Calculated properties

TM run on SrAu2Zn2 (P4/nmm) (remark: doubtful: the k-mesh, or the interpolation on it, may be too coarse) finished: density of states within about 0.2 eV of the Fermi level = 0.464 states/eV per atom
optB88-vdW run on HfTiAsP (P-6m2), Zr_Hf, 1 in 8 (remark: doubtful: it includes the strain energy of another functional's geometry) finished: substitution energy = -0.29 eV
PET-OMat-S (machine-learned potential) run on Hf4S5Te3 (Pm), Se_Te (site 3 of 3), 1 in 6 (remark: doubtful: it includes the strain energy of another functional's geometry) finished: substitution energy = -0.76 eV
HISS run on Ni6CuAl5 (Immm), Fe_Ni (next to 6 Al, 2 Cu and 6 Ni), 8.33% Fe finished: density of states within about 0.4 eV of the Fermi level = 0.238 states/eV per atom, spin polarisation near the Fermi level = -4.61 %, net spin moment of the cell = 5.132 μB, largest spin moment on one atom = 2.618 μB
HSE06 hybrid DFT run on Cu2GaAlS4 (Fmm2) finished: volume = 18.7 Å³/atom
HSE06 hybrid DFT run on Hf3ZrNi4Ga2Sb2 (C2) finished: calculated band gap = 0.64 eV
DFT (PBEsol) run on Ni6AgBi (P4/mmm) finished: bulk modulus = 176 GPa
HSEsol run on TiNb2TaC4 (P4/mmm), V_C^× (next to 2 Nb, 2 Ta and 2 Ti), 32-atom cell finished: density of states within about 0.4 eV of the Fermi level = 0.270 states/eV per atom
DFT (PBEsol) run on ScCoTiSi2(010) surface (C2/m), 5.8 Å film finished: density of states within about 0.2 eV of the Fermi level = 1.063 states/eV per atom
r2SCAN meta-GGA run on Au4In7Bi (P-43m) (remark: doubtful) finished: density of states within about 0.4 eV of the Fermi level = 0.293 states/eV per atom
r2SCAN+rVV10 run on Cu3Sn (P63/mmc), Fe substituting for Sn, 1 in 6 finished: density of states within about 0.4 eV of the Fermi level = 0.309 states/eV per atom, spin polarisation near the Fermi level = -14.18 %, net spin moment of the cell = 3.239 μB, largest spin moment on one atom = 3.213 μB
MACE-MPA-0 (machine-learned potential) run on FeCo4Pd3Pt3Cu (Pm) finished: bulk modulus = 195 GPa
DFT (PBEsol) run on Fe3Co2PtNi6 (Pmm2) finished: density of states within about 0.4 eV of the Fermi level = 0.815 states/eV per atom, spin polarisation near the Fermi level = -46.15 %, largest spin moment on one atom = 2.827 μB
HSE06 hybrid DFT run on SnGe6S3Te4 (Cm) finished: calculated widest gap near the Fermi level = 0.464 eV, calculated gap between filled and empty levels = 0.464 eV
r2SCAN meta-GGA run on In2SnTeO8 (Cmmm), (010) surface, 3.5 Å film finished: ionization energy = 6.77 eV
r2SCAN meta-GGA run on alpha-gallium(III) oxide(11-20) surface, 7.5 Å film finished: ionization energy = 7.39 eV
PET-OMAD-S (machine-learned potential) run on Ti3Al7 (P-1), Sn_Al (site 3 of 4), 1 in 21 finished: substitution energy = 0.54 eV
r2SCAN meta-GGA run on hexagonal niobium diboride, Ba_Nb, 1 in 8 finished: density of states within about 0.4 eV of the Fermi level = 0.327 states/eV per atom
r2SCAN meta-GGA run on Y2SSe2 (Cmcm) finished: lattice constant a = 3.969 Å, lattice constant b = 13.07 Å, lattice constant c = 9.534 Å
r2SCAN+rVV10 run on TaW3SSe7 (Pm), V_Se^× (site 2 of 7), 24-atom cell, from the pure elements finished: formation energy = 3.16 eV
r2SCAN meta-GGA run on NbMo5 (C2/m) finished: volume = 16.0 Å³/atom
r2SCAN+SOC run on La3Pt2CuIn3(10-10) surface (P-62m), 6.7 Å film (remark: doubtful) finished: density of states within about 0.2 eV of the Fermi level = 0.606 states/eV per atom
rVV10 run on Zr3TiTe12 (Cm) finished: formation energy = -0.59 eV/atom
DFT (PBEsol) run on V3W2Al (P4/mmm) finished: lowest optical phonon at the zone centre (negative if imaginary) = 106.5 cm⁻¹